Compound	System	Theory	Remark	Result
adsorbate-free Cu(111)	C atom (bonded to 3 H and C; one of 6 alike) of intact adsorbed Mo(NtBu)2(NMe2)2, areal coverage of 0.67 per square nanometer	r2SCAN on r2SCAN+rVV10 geometries	the hole is probably overscreened in this small cell; a charge-transfer final state, so the main line may lie higher	Bader atomic charge q(C) in the core-hole final state, hole charge counted -1.09 e; Bader electrons gained by the adsorbate upon core-hole creation (overestimates the charge transfer) 0.63
bare β-Si3N4(0001)	C atom (bonded to 3 H and N; C-N 1.49 Å; one of 2 alike) of intact adsorbed ZrCp(NMe2)3, coverage 0.67 per nm²	r2SCAN on r2SCAN+rVV10 geometries	the surface is metastable, as it has a lower form; partly dissociated, with a bond stretched by over 18%	net Bader charge of the carbon atom in the ground state 0.30 e; Bader atomic charge q(C) in the core-hole final state, hole charge counted -0.80 e; Bader electrons gained by the adsorbate upon core-hole creation (overestimates the charge transfer) 0.18
amorphous HfO2 with 6.7 F per nm²	C atom (bonded to H, 2 C and Ru; one of 10 alike) of intact adsorbed RuCp2, coverage 0.84 per nm²	r2SCAN on r2SCAN+rVV10 geometries	one small patch, and a learned potential made the glass; the surface is metastable, as it has a lower form	net Bader charge of the carbon atom in the ground state -0.15 e; Bader atomic charge q(C) in the core-hole final state, hole charge counted -1.20 e; Bader electrons gained by the adsorbate upon core-hole creation (overestimates the charge transfer) 0.09; spread of the C 1s initial-state shifts across like atoms (highest minus lowest) 0.19 eV
hydroxylated α-Al₂O₃(0001) (15.3 bridging OH/nm²)	C atom (in a molecule with no bond to the surface; bonded to H, C and 2 Co) of intact adsorbed dicobalt hexacarbonyl tert-butylacetylene, areal coverage of 0.73 per square nanometer	r2SCAN on r2SCAN+rVV10 geometries	-	net Bader charge of the carbon atom in the ground state -0.46 e; Bader atomic charge q(C) in the core-hole final state, hole charge counted -1.28 e; Bader electrons gained by the adsorbate upon core-hole creation (overestimates the charge transfer) 0.07
α-cristobalite SiO2(101) with 4.9 single silanols per nm²	C atom (bonded to 3 H and C; one of 2 alike) of intact adsorbed GaMe2(OiPr), coverage 0.61 per nm²	r2SCAN on r2SCAN+rVV10 geometries	-	net Bader charge of the carbon atom in the ground state 0.00 e; Bader atomic charge q(C) in the core-hole final state, hole charge counted -1.10 e; Bader electrons gained by the adsorbate upon core-hole creation (overestimates the charge transfer) 0.06; spread of the C 1s initial-state shifts across like atoms (highest minus lowest) 0.30 eV
am-InGaZnO₄ with a surface OH concentration of 6.9 per nm²	C atom (bonded to 2 H and 2 C) of intact adsorbed (3-dimethylaminopropyl)dimethylindium, areal coverage of 0.86 per square nanometer	r2SCAN on r2SCAN+rVV10 geometries	one small patch, and a learned potential made the glass; the surface is metastable, as it has a lower form; partly dissociated, with a bond stretched by over 18%; a bond of the surface opens	net Bader charge of the carbon atom in the ground state 0.09 e; Bader atomic charge q(C) in the core-hole final state, hole charge counted -1.04 e; Bader electrons gained by the adsorbate upon core-hole creation (overestimates the charge transfer) 0.11
adsorbate-free Mo(110)	C atom (bonded to O and 2 C; one of 2 alike) of intact adsorbed Ru(acac)3, areal coverage of 0.65 per square nanometer	r2SCAN on r2SCAN+rVV10 geometries	partly dissociated, with a bond stretched by over 18%; at best metastable, as a reacted form is lower; a charge-transfer final state, so the main line may lie higher	Bader atomic charge q(C) in the core-hole final state, hole charge counted -0.42 e; Bader electrons gained by the adsorbate upon core-hole creation (overestimates the charge transfer) 0.99
clean TiN(100) slab	C atom (in C10H24N3W; bonded to 3 H and C; one of 6 alike) of the adsorbed product of the step W(NtBu)2(NMe2)2 → W(NtBu)2(NMe2)* + NMe2*, areal coverage of 0.86 per square nanometer	r2SCAN on r2SCAN+rVV10 geometries	the product may have lower forms	net Bader charge of the carbon atom in the ground state 0.05 e; spread of the C 1s initial-state shifts across like atoms (highest minus lowest) 0.24 eV